Computed values

Calculations on GaInS2Se monolayer (α-In2Se3 type, S-Ga-Se-In-S bottom to top) (the polar form is the one with its fourfold metal below, uniform polarization reversal at fixed lattice, starting with the fourfold metal below and sixfold above, s is the path length over all atoms) with r2SCAN+rVV10 (remark: not checked against measurements) yield a height of the middle anion above the metals' mean at s = 2.3 Å of -0.07 Å, a height of the middle anion above the metals' mean at s = 2.65 Å of -0.17 Å, a height of the middle anion above the metals' mean at s = 2.99 Å of -0.28 Å, a height of the middle anion above the metals' mean at s = 3.34 Å of -0.36 Å, a height of the middle anion above the metals' mean at s = 3.67 Å of -0.41 Å and a height of the middle anion above the metals' mean at s = 4.02 Å of -0.44 Å.